Relaxed structures from a DFT study of CO adsorbed on Co(0001), with a full layer of H in fcc hollows

They can include metastable forms and reference structures, such as a clean host or a free molecule. Learned potentials proposed many of the starting structures, and made any amorphous part.

A slab (CCo64H16O, net moment 113.6 μB), relaxed in r2SCAN+rVV10 with the first 32 atoms held:
82
Lattice="9.8533 0 0 -4.9267 8.5332 0 0 0 24" pbc="T T F"
Co 0 1.422 5
Co 2.463 1.422 5
Co 4.927 1.422 5
Co 7.39 1.422 5
Co -1.232 3.555 5
Co 1.232 3.555 5
Co 3.695 3.555 5
Co 6.158 3.555 5
Co -2.463 5.689 5
Co 0 5.689 5
Co 2.463 5.689 5
Co 4.927 5.689 5
Co -3.695 7.822 5
Co -1.232 7.822 5
Co 1.232 7.822 5
Co 3.695 7.822 5
Co 1.232 0.711 7.001
Co 3.695 0.711 7.001
Co 6.158 0.711 7.001
Co 8.622 0.711 7.001
Co 0 2.844 7.001
Co 2.463 2.844 7.001
Co 4.927 2.844 7.001
Co 7.39 2.844 7.001
Co -1.232 4.978 7.001
Co 1.232 4.978 7.001
Co 3.695 4.978 7.001
Co 6.158 4.978 7.001
Co -2.463 7.111 7.001
Co 0 7.111 7.001
Co 2.463 7.111 7.001
Co 4.927 7.111 7.001
Co -0.036 1.416 9.025
Co 2.473 1.417 9.02
Co 4.922 1.433 9.036
Co 7.363 1.437 9.046
Co -1.258 3.571 9.045
Co 1.219 3.59 9.024
Co 3.675 3.566 9.039
Co 6.142 3.571 9.041
Co -2.485 5.696 9.041
Co -0.026 5.705 9.046
Co 2.446 5.71 9.04
Co 4.91 5.699 9.04
Co -3.714 7.834 9.04
Co -1.243 7.82 9.036
Co 3.668 7.826 9.04
Co 1.212 7.834 9.056
H 1.253 2.121 10.052
Co 3.704 0.706 10.98
Co 8.59 0.714 11.002
Co 4.915 2.859 10.996
Co 7.351 2.86 11.046
Co -1.265 5.003 11.045
Co 1.213 5.004 11.001
Co 3.66 4.989 11.013
Co 6.141 4.988 11.012
Co -2.482 7.114 10.996
Co 2.44 7.124 11.032
Co 4.9 7.136 11.015
Co 6.13 0.719 11.061
Co -0.053 2.874 11.078
Co -0.02 7.131 11.061
Co 1.196 0.741 11.166
Co 2.419 2.86 11.166
H 3.68 2.191 11.936
H -0.046 4.314 11.949
H 4.907 4.289 11.912
H 3.677 6.41 11.941
H 6.128 6.406 11.913
H -2.519 8.517 11.936
H 0.009 0.001 11.996
H 7.36 0.004 11.955
H 6.135 2.139 11.972
H 8.557 2.148 11.95
H 2.467 4.257 11.994
H 7.366 4.28 11.959
H -1.248 6.417 11.971
H 1.214 6.424 11.957
H 0.002 8.532 11.999
C 1.34 2.074 12.536
O 1.196 2.154 13.697

A slab (CCo64H16O, net moment 115.7 μB), relaxed in r2SCAN+rVV10 with the first 32 atoms held:
82
Lattice="9.8533 0 0 -4.9267 8.5332 0 0 0 24" pbc="T T F"
Co 0 1.422 5
Co 2.463 1.422 5
Co 4.927 1.422 5
Co 7.39 1.422 5
Co -1.232 3.555 5
Co 1.232 3.555 5
Co 3.695 3.555 5
Co 6.158 3.555 5
Co -2.463 5.689 5
Co 0 5.689 5
Co 2.463 5.689 5
Co 4.927 5.689 5
Co -3.695 7.822 5
Co -1.232 7.822 5
Co 1.232 7.822 5
Co 3.695 7.822 5
Co 1.232 0.711 7.001
Co 3.695 0.711 7.001
Co 6.158 0.711 7.001
Co 8.622 0.711 7.001
Co 0 2.844 7.001
Co 2.463 2.844 7.001
Co 4.927 2.844 7.001
Co 7.39 2.844 7.001
Co -1.232 4.978 7.001
Co 1.232 4.978 7.001
Co 3.695 4.978 7.001
Co 6.158 4.978 7.001
Co -2.463 7.111 7.001
Co 0 7.111 7.001
Co 2.463 7.111 7.001
Co 4.927 7.111 7.001
Co -0.025 1.437 9.053
Co 2.438 1.437 9.054
Co 4.901 1.437 9.054
Co 7.364 1.437 9.053
Co -1.257 3.57 9.054
Co 1.206 3.57 9.054
Co 3.67 3.57 9.054
Co 6.133 3.57 9.054
Co -2.488 5.704 9.055
Co -0.025 5.703 9.054
Co 2.438 5.703 9.053
Co 4.902 5.703 9.053
Co -3.72 7.837 9.053
Co -1.257 7.837 9.054
Co 1.206 7.837 9.053
Co 3.67 7.837 9.052
Co 1.208 0.725 11.036
Co 3.671 0.725 11.037
Co 6.133 0.726 11.035
Co 8.598 0.727 11.032
Co -0.025 2.858 11.037
Co 2.438 2.86 11.036
Co 4.903 2.859 11.036
Co 7.366 2.858 11.037
Co -1.256 4.992 11.036
Co 1.208 4.992 11.036
Co 3.671 4.99 11.035
Co 6.133 4.993 11.037
Co -2.488 7.125 11.037
Co -0.025 7.126 11.035
Co 2.438 7.125 11.031
Co 4.905 7.125 11.031
H 3.676 6.41 11.95
H 2.442 0.012 11.962
H 4.907 0.012 11.963
H 7.369 0.015 11.953
H 9.83 0.012 11.957
H 1.211 2.146 11.962
H 3.674 2.146 11.96
H 6.137 2.145 11.962
H 8.601 2.145 11.964
H -0.021 4.279 11.961
H 2.443 4.281 11.964
H 4.905 4.279 11.962
H 7.369 4.279 11.96
H -1.252 6.412 11.961
H 1.209 6.411 11.958
H 6.137 6.413 11.964
C 2.918 7.37 14.674
O 3.927 7.835 14.862

A slab (CCo64H16O, net moment 114.3 μB), relaxed in r2SCAN+rVV10 with the first 32 atoms held:
82
Lattice="9.8533 0 0 -4.9267 8.5332 0 0 0 24" pbc="T T F"
Co 0 1.422 5
Co 2.463 1.422 5
Co 4.927 1.422 5
Co 7.39 1.422 5
Co -1.232 3.555 5
Co 1.232 3.555 5
Co 3.695 3.555 5
Co 6.158 3.555 5
Co -2.463 5.689 5
Co 0 5.689 5
Co 2.463 5.689 5
Co 4.927 5.689 5
Co -3.695 7.822 5
Co -1.232 7.822 5
Co 1.232 7.822 5
Co 3.695 7.822 5
Co 1.232 0.711 7.001
Co 3.695 0.711 7.001
Co 6.158 0.711 7.001
Co 8.622 0.711 7.001
Co 0 2.844 7.001
Co 2.463 2.844 7.001
Co 4.927 2.844 7.001
Co 7.39 2.844 7.001
Co -1.232 4.978 7.001
Co 1.232 4.978 7.001
Co 3.695 4.978 7.001
Co 6.158 4.978 7.001
Co -2.463 7.111 7.001
Co 0 7.111 7.001
Co 2.463 7.111 7.001
Co 4.927 7.111 7.001
Co -0.01 1.42 9.047
Co 4.902 1.44 9.04
Co 7.362 1.442 9.046
Co -1.261 3.572 9.045
Co 6.137 3.571 9.048
Co -0.029 5.699 9.047
Co 2.442 5.704 9.037
Co 4.909 5.696 9.042
Co -3.718 7.85 9.046
Co -1.253 7.829 9.031
Co 3.667 7.83 9.033
Co 2.419 1.439 9.086
Co 1.222 3.566 9.053
Co 3.659 3.561 9.053
Co -2.489 5.7 9.051
Co 1.207 7.835 9.052
Co 3.694 0.697 10.976
Co 8.57 0.72 10.992
Co -0.031 2.856 10.963
Co 4.933 2.875 11.014
Co 7.352 2.86 11.038
Co 1.193 5.016 10.995
Co 3.695 5.011 11.016
Co 6.134 4.985 11.036
Co -2.476 7.119 11.004
Co -0.028 7.129 11.047
Co 2.446 7.13 11.035
Co 4.898 7.107 10.984
Co 6.131 0.717 11.054
Co 2.42 2.86 11.103
Co -1.245 4.998 11.06
Co 1.194 0.771 11.241
H 3.755 2.115 11.863
H 8.59 2.145 11.91
H 0.008 4.277 11.942
H 2.45 4.381 11.887
H 1.215 6.42 11.947
H 6.137 6.417 11.924
H 4.883 8.502 11.899
H 2.421 0.029 11.965
H 4.912 0.001 11.98
H 7.363 0.007 11.972
H 6.133 2.137 11.97
H 4.886 4.274 11.971
H 7.373 4.282 11.966
H -1.24 6.416 11.98
H 3.666 6.417 11.952
C 1.169 1.589 12.918
O 1.893 2.528 13.231
H 0.517 1.155 13.701

A slab (CCo64H16O, net moment 97.1 μB), relaxed in rev-vdW-DF2 with the first 32 atoms held:
82
Lattice="9.8918 0 0 -4.9459 8.5665 0 0 0 24.0936" pbc="T T F"
Co 0 1.428 5.02
Co 2.473 1.428 5.02
Co 4.946 1.428 5.02
Co 7.419 1.428 5.02
Co -1.237 3.569 5.02
Co 1.237 3.569 5.02
Co 3.709 3.569 5.02
Co 6.182 3.569 5.02
Co -2.473 5.711 5.02
Co 0 5.711 5.02
Co 2.473 5.711 5.02
Co 4.946 5.711 5.02
Co -3.709 7.853 5.02
Co -1.237 7.853 5.02
Co 1.237 7.853 5.02
Co 3.709 7.853 5.02
Co 1.237 0.714 7.028
Co 3.709 0.714 7.028
Co 6.182 0.714 7.028
Co 8.656 0.714 7.028
Co 0 2.855 7.028
Co 2.473 2.855 7.028
Co 4.946 2.855 7.028
Co 7.419 2.855 7.028
Co -1.237 4.997 7.028
Co 1.237 4.997 7.028
Co 3.709 4.997 7.028
Co 6.182 4.997 7.028
Co -2.473 7.139 7.028
Co 0 7.139 7.028
Co 2.473 7.139 7.028
Co 4.946 7.139 7.028
Co -0.026 1.414 9.024
Co 2.495 1.415 9.027
Co -1.236 3.569 9.042
Co 1.235 3.599 9.024
Co 3.708 3.569 9.043
Co 6.182 3.571 9.045
Co -2.475 5.711 9.045
Co 4.947 5.711 9.043
Co -3.709 7.854 9.043
Co 1.235 7.853 9.049
Co 4.948 1.428 9.051
Co 7.413 1.427 9.05
Co -0.002 5.716 9.05
Co 2.474 5.715 9.05
Co 3.706 7.85 9.05
Co -1.235 7.851 9.051
H 1.234 2.143 10.036
Co 3.725 0.705 11.028
Co 6.18 0.713 11.036
Co 8.635 0.703 11.027
Co 4.949 2.859 11.024
Co 7.414 2.858 11.022
Co -1.241 5 11.022
Co 1.236 5.02 11.027
Co 3.713 4.999 11.021
Co 6.183 4.997 11.023
Co -2.474 7.134 11.024
Co 0 7.141 11.036
Co 2.47 7.141 11.033
Co 4.946 7.135 11.022
Co 1.234 0.716 11.135
Co 0.002 2.854 11.133
Co 2.47 2.856 11.134
H 4.946 4.287 11.945
H 7.414 4.286 11.944
H 3.708 6.426 11.947
H 6.179 6.423 11.945
H 6.179 2.146 11.95
H 3.729 2.166 11.97
H 8.631 2.167 11.968
H -0.035 4.292 11.968
H 2.502 4.297 11.968
H -1.242 6.425 11.95
H 1.231 6.44 11.965
H -2.483 8.538 11.97
H 4.948 8.535 11.969
H 0.004 8.564 11.966
H 2.457 8.564 11.965
C 1.222 2.151 12.505
O 1.228 2.148 13.688

A slab (CCo64H16O, net moment 99.2 μB), relaxed in vdW-DF2 with the first 32 atoms held:
82
Lattice="10.2031 0 0 -5.1016 8.8362 0 0 0 24.852" pbc="T T F"
Co 0 1.472 5.178
Co 2.55 1.472 5.178
Co 5.102 1.472 5.178
Co 7.652 1.472 5.178
Co -1.276 3.681 5.178
Co 1.276 3.681 5.178
Co 3.826 3.681 5.178
Co 6.377 3.681 5.178
Co -2.55 5.891 5.178
Co 0 5.891 5.178
Co 2.55 5.891 5.178
Co 5.102 5.891 5.178
Co -3.826 8.1 5.178
Co -1.276 8.1 5.178
Co 1.276 8.1 5.178
Co 3.826 8.1 5.178
Co 1.276 0.736 7.25
Co 3.826 0.736 7.25
Co 6.377 0.736 7.25
Co 8.928 0.736 7.25
Co 0 2.945 7.25
Co 2.55 2.945 7.25
Co 5.102 2.945 7.25
Co 7.652 2.945 7.25
Co -1.276 5.155 7.25
Co 1.276 5.155 7.25
Co 3.826 5.155 7.25
Co 6.377 5.155 7.25
Co -2.55 7.363 7.25
Co 0 7.363 7.25
Co 2.55 7.363 7.25
Co 5.102 7.363 7.25
Co -0.028 1.459 9.31
Co 2.572 1.46 9.314
Co 5.103 1.473 9.336
Co 7.645 1.472 9.334
Co -1.276 3.682 9.324
Co 1.273 3.713 9.31
Co 3.824 3.682 9.327
Co 6.375 3.684 9.328
Co -2.554 5.891 9.328
Co -0.004 5.897 9.334
Co 2.551 5.896 9.334
Co 5.102 5.891 9.326
Co -3.827 8.101 9.327
Co -1.275 8.098 9.336
Co 1.273 8.101 9.334
Co 3.821 8.097 9.334
H 1.269 2.213 10.35
Co 3.84 0.728 11.374
Co 6.374 0.735 11.386
Co 8.905 0.725 11.373
Co 7.646 2.949 11.369
Co 5.104 2.95 11.373
Co -1.281 5.158 11.369
Co 1.273 5.18 11.373
Co 3.83 5.158 11.37
Co 6.375 5.155 11.37
Co -2.554 7.359 11.373
Co -0.001 7.367 11.386
Co 2.545 7.367 11.384
Co 5.1 7.358 11.37
Co 1.272 0.739 11.494
Co 0.006 2.942 11.505
Co 2.547 2.946 11.495
H 3.847 2.234 12.289
H 6.371 2.212 12.267
H 8.897 2.235 12.287
H -0.038 4.432 12.287
H 2.58 4.438 12.285
H 5.101 4.424 12.262
H 7.644 4.423 12.257
H -1.281 6.63 12.267
H 1.268 6.646 12.285
H 3.821 6.63 12.265
H 6.372 6.624 12.262
H -2.561 8.805 12.289
H 0.005 8.833 12.283
H 2.53 8.832 12.285
H 5.099 8.801 12.285
C 1.246 2.227 12.909
O 1.271 2.212 14.09

A slab (CCo64H16O, net moment 102.6 μB), relaxed in RPBE with the first 32 atoms held:
82
Lattice="10.0524 0 0 -5.0262 8.7056 0 0 0 24.4848" pbc="T T F"
Co 0 1.451 5.101
Co 2.513 1.451 5.101
Co 5.027 1.451 5.101
Co 7.539 1.451 5.101
Co -1.257 3.627 5.101
Co 1.257 3.627 5.101
Co 3.77 3.627 5.101
Co 6.282 3.627 5.101
Co -2.513 5.804 5.101
Co 0 5.804 5.101
Co 2.513 5.804 5.101
Co 5.026 5.804 5.101
Co -3.77 7.98 5.101
Co -1.257 7.98 5.101
Co 1.257 7.98 5.101
Co 3.77 7.98 5.101
Co 1.257 0.725 7.142
Co 3.77 0.725 7.142
Co 6.282 0.725 7.142
Co 8.796 0.725 7.142
Co 0 2.901 7.142
Co 2.513 2.901 7.142
Co 5.027 2.901 7.142
Co 7.539 2.901 7.142
Co -1.257 5.079 7.142
Co 1.257 5.079 7.142
Co 3.77 5.079 7.142
Co 6.282 5.079 7.142
Co -2.513 7.255 7.142
Co 0 7.255 7.142
Co 2.513 7.255 7.142
Co 5.027 7.255 7.142
Co -0.027 1.44 9.179
Co 2.53 1.441 9.181
Co 5.027 1.453 9.201
Co 7.53 1.452 9.2
Co -1.259 3.629 9.192
Co 3.765 3.629 9.194
Co 6.278 3.631 9.196
Co 1.253 3.656 9.179
Co -2.519 5.806 9.196
Co -0.006 5.811 9.2
Co 2.511 5.81 9.201
Co 5.024 5.805 9.195
Co -3.773 7.983 9.194
Co -1.258 7.979 9.201
Co 1.252 7.982 9.2
Co 3.763 7.978 9.201
H 1.251 2.179 10.211
Co 3.78 0.719 11.208
Co 6.277 0.727 11.222
Co 8.773 0.718 11.209
Co 5.024 2.908 11.208
Co 7.53 2.907 11.205
Co -1.266 5.084 11.205
Co 1.252 5.102 11.209
Co 3.768 5.083 11.207
Co 6.278 5.081 11.207
Co -2.519 7.253 11.208
Co -0.004 7.259 11.221
Co 2.504 7.26 11.22
Co 5.021 7.254 11.207
Co 1.25 0.736 11.326
Co 0.002 2.9 11.326
Co 2.501 2.902 11.326
H 3.784 2.204 12.136
H 6.274 2.181 12.117
H 8.769 2.205 12.134
H -0.039 4.362 12.134
H 2.539 4.365 12.138
H 5.022 4.359 12.111
H 7.528 4.359 12.108
H -1.265 6.534 12.117
H 1.249 6.549 12.133
H 3.763 6.533 12.117
H 6.275 6.529 12.111
H -2.53 8.679 12.136
H 0.005 8.703 12.131
H 2.492 8.703 12.133
H 5.028 8.676 12.138
C 1.236 2.188 12.711
O 1.244 2.184 13.899

A slab (Co64H16, net moment 100.7 μB), relaxed in vdW-DF2 with the first 32 atoms held:
80
Lattice="10.2031 0 0 -5.1016 8.8362 0 0 0 24.852" pbc="T T F"
Co 0 1.472 5.178
Co 2.55 1.472 5.178
Co 5.102 1.472 5.178
Co 7.652 1.472 5.178
Co -1.276 3.681 5.178
Co 1.276 3.681 5.178
Co 3.826 3.681 5.178
Co 6.377 3.681 5.178
Co -2.55 5.891 5.178
Co 0 5.891 5.178
Co 2.55 5.891 5.178
Co 5.102 5.891 5.178
Co -3.826 8.1 5.178
Co -1.276 8.1 5.178
Co 1.276 8.1 5.178
Co 3.826 8.1 5.178
Co 1.276 0.736 7.25
Co 3.826 0.736 7.25
Co 6.377 0.736 7.25
Co 8.928 0.736 7.25
Co 0 2.945 7.25
Co 2.55 2.945 7.25
Co 5.102 2.945 7.25
Co 7.652 2.945 7.25
Co -1.276 5.155 7.25
Co 1.276 5.155 7.25
Co 3.826 5.155 7.25
Co 6.377 5.155 7.25
Co -2.55 7.363 7.25
Co 0 7.363 7.25
Co 2.55 7.363 7.25
Co 5.102 7.363 7.25
Co -0.033 1.456 9.301
Co 2.578 1.457 9.302
Co 5.101 1.474 9.341
Co 7.647 1.474 9.341
Co -1.291 3.69 9.333
Co 1.274 3.719 9.301
Co 3.836 3.691 9.334
Co 6.374 3.682 9.341
Co -2.552 5.894 9.341
Co -0.004 5.895 9.341
Co 2.549 5.895 9.341
Co 5.098 5.893 9.341
Co -3.829 8.086 9.334
Co -1.276 8.099 9.341
Co 1.273 8.101 9.338
Co 3.821 8.099 9.341
H 1.271 2.212 10.539
Co 1.271 0.698 11.362
Co 3.818 0.741 11.399
Co 6.374 0.738 11.384
Co 8.928 0.741 11.4
Co 5.097 2.946 11.396
Co 7.648 2.946 11.394
Co -0.04 2.968 11.357
Co 2.582 2.968 11.362
Co -1.278 5.157 11.394
Co 1.272 5.152 11.4
Co 3.821 5.156 11.393
Co 6.373 5.157 11.384
Co -2.554 7.366 11.396
Co -0.003 7.365 11.384
Co 2.546 7.366 11.385
Co 5.097 7.367 11.393
H 0.001 0.024 12.296
H 2.537 0.021 12.295
H 5.093 0.005 12.276
H 7.646 0.002 12.281
H -1.265 2.21 12.293
H 3.8 2.211 12.295
H 6.369 2.21 12.284
H 0.004 4.408 12.293
H 2.531 4.405 12.296
H 5.096 4.425 12.28
H 7.641 4.424 12.278
H -1.28 6.633 12.284
H 1.27 6.632 12.281
H 3.816 6.633 12.282
H 6.368 6.628 12.28

A slab (Co64H16, net moment 103.9 μB), relaxed in RPBE with the first 32 atoms held:
80
Lattice="10.0524 0 0 -5.0262 8.7056 0 0 0 24.4848" pbc="T T F"
Co 0 1.451 5.101
Co 2.513 1.451 5.101
Co 5.027 1.451 5.101
Co 7.539 1.451 5.101
Co -1.257 3.627 5.101
Co 1.257 3.627 5.101
Co 3.77 3.627 5.101
Co 6.282 3.627 5.101
Co -2.513 5.804 5.101
Co 0 5.804 5.101
Co 2.513 5.804 5.101
Co 5.026 5.804 5.101
Co -3.77 7.98 5.101
Co -1.257 7.98 5.101
Co 1.257 7.98 5.101
Co 3.77 7.98 5.101
Co 1.257 0.725 7.142
Co 3.77 0.725 7.142
Co 6.282 0.725 7.142
Co 8.796 0.725 7.142
Co 0 2.901 7.142
Co 2.513 2.901 7.142
Co 5.027 2.901 7.142
Co 7.539 2.901 7.142
Co -1.257 5.079 7.142
Co 1.257 5.079 7.142
Co 3.77 5.079 7.142
Co 6.282 5.079 7.142
Co -2.513 7.255 7.142
Co 0 7.255 7.142
Co 2.513 7.255 7.142
Co 5.027 7.255 7.142
Co -0.032 1.438 9.173
Co 2.535 1.438 9.174
Co 5.024 1.454 9.206
Co 7.532 1.454 9.206
Co -1.275 3.638 9.201
Co 3.777 3.638 9.202
Co 6.277 3.629 9.207
Co 1.252 3.662 9.172
Co -2.518 5.808 9.208
Co -0.006 5.809 9.206
Co 2.509 5.809 9.206
Co 5.02 5.807 9.209
Co -3.775 7.969 9.202
Co -1.26 7.981 9.206
Co 1.251 7.983 9.205
Co 3.763 7.981 9.206
H 1.251 2.179 10.313
Co 1.249 0.69 11.198
Co 3.76 0.731 11.231
Co 6.277 0.728 11.219
Co 8.792 0.731 11.232
Co -0.041 2.925 11.194
Co 2.54 2.926 11.198
Co 5.02 2.904 11.232
Co 7.532 2.905 11.23
Co -1.263 5.083 11.23
Co 1.25 5.079 11.232
Co 3.761 5.082 11.229
Co 6.276 5.082 11.221
Co -2.519 7.259 11.232
Co -0.005 7.258 11.219
Co 2.506 7.259 11.218
Co 5.018 7.26 11.229
H -0.007 0.024 12.144
H 2.504 0.021 12.142
H 5.017 0.005 12.125
H 7.532 0.003 12.128
H -1.252 2.171 12.14
H 3.747 2.174 12.142
H 6.273 2.178 12.132
H 2.489 4.347 12.144
H 0.007 4.351 12.14
H 5.02 4.36 12.129
H 7.526 4.36 12.129
H -1.262 6.537 12.132
H 1.25 6.534 12.128
H 3.757 6.536 12.13
H 6.273 6.531 12.13
